Simulation summary

Formula  Symmetry  Theory  Computed E_gap [eV]
LiSr2PdH6  P4/mmm, #123  r²SCAN  0.00